First-principles data

| Compound | Symmetry | Case | Functional | Remark | Result |
|---|---|---|---|---|---|
| rhombohedral W2CSi | R-3m | - | r2SCAN | - | lattice constant a 2.903 Å; lattice constant c 20.71 Å; density 13.44 g/cm³; mean distance to the nearest neighbour 2.280 Å |
| cubic ordered PbSe0.25S0.75 | Pm-3m | under biaxial strain of -1.2% in the (001) plane | PBE | without LO-TO splitting | highest zone-center phonon frequency 112 cm-1 |
| hexagonal Be2Hf2AlSb | P-6m2 | - | rVV10 | - | density of states within about 0.2 eV of the Fermi level 0.158 states/eV per atom |
| tetragonal ordered Ge0.25Si0.75 | P-4m2 | under biaxial strain of +3.6% in the (100) plane | PBE | - | volume 22.5 Å³/atom |